Simulation summary

According to MEAM (force field), zinc blende silicon carbide has an E − E(R3m) of -3.75 meV per atom.